DFT results

crystal & space group & case & functional & result & experimental value \\
\hline
orthorhombic TiSi & Cmmm & +2.25% biaxial strain in the (001) plane, other dimensions held & GGA-PBEsol & average DOS within approximately ±0.2 eV of the Fermi level 0.575 states/eV per atom; strain energy Es 13.15 meV per atom; average in-plane stress (tensile positive) 6.210 GPa & - \\
orthorhombic Pt₃GeSi & Cmcm & - & GGA-PBEsol & average DOS within approximately ±0.2 eV of the Fermi level 0.345 states/eV per atom & - \\
β-MoNi₄ & - & +0.5% biaxial strain in the (001) plane & r²SCAN & average DOS within approximately ±0.2 eV of the Fermi level 0.998 states/eV per atom & - \\
monoclinic Ti₄MoN₅ & C2/m & -3% biaxial strain in the (001) plane, other dimensions held & GGA-PBEsol & average DOS within approximately ±0.2 eV of the Fermi level 0.355 states/eV per atom; strain energy Es 43.96 meV per atom; average in-plane stress (tensile positive) -27.03 GPa & - \\
rock-salt HfN & - & - & GGA-PBEsol & average DOS within approximately ±0.2 eV of the Fermi level 0.312 states/eV per atom; average electron speed at the Fermi level 10.73 10⁵ m/s & - \\
ZrHfGeN & R3m & +3% uniaxial strain along [0001] & DFT-LDA & average DOS within approximately ±0.2 eV of the Fermi level 0.378 states/eV per atom; average electron speed at the Fermi level 6.606 10⁵ m/s & - \\
tetragonal ZrAgGe & I4/mmm & +1% uniaxial strain along [110] & GGA-PBEsol & average DOS within approximately ±0.2 eV of the Fermi level 0.288 states/eV per atom; strain energy Es 1.365 meV per atom; stress along the uniaxial loading direction (positive for tension) 2.569 GPa & - \\
alpha-MnS & Fm-3m & on the lattice of MgS & GGA-PBEsol & average DOS within approximately ±0.2 eV of the Fermi level 0.467 states/eV per atom; average electron speed at the Fermi level 4.915 10⁵ m/s; spin polarization around the Fermi energy 11.19 %; maximum site-projected spin moment 4.273 μB & unstrained MnS (α, Fm-3m): ordered moment = 5 μB (for Mn, 4.2 K) \\
TaSnTe4 & P2/m & - & PBE+D3(BJ) & average DOS within approximately ±0.2 eV of the Fermi level 0.423 states/eV per atom & - \\
monoclinic TiHf₂NbC₄ & C2/m & +1.6% biaxial strain in the (100) plane, other dimensions held & GGA-PBEsol & average DOS within approximately ±0.2 eV of the Fermi level 0.243 states/eV per atom; strain energy Es 11.59 meV per atom; average in-plane stress (tensile positive) 9.881 GPa & - \\
trigonal In₂Al₂N₃Sb & P3m1 & -3% biaxial strain in the (0001) plane & rev-vdW-DF2 & average DOS within approximately ±0.2 eV of the Fermi level 0.134 states/eV per atom; strain energy Es 26.73 meV per atom; average in-plane stress (tensile positive) -8.960 GPa & - \\
tetragonal CuInO₂ & P4mm & at 16 GPa & TPSS & average DOS within approximately ±0.2 eV of the Fermi level 0.255 states/eV per atom; average electron speed at the Fermi level 6.330 10⁵ m/s & - \\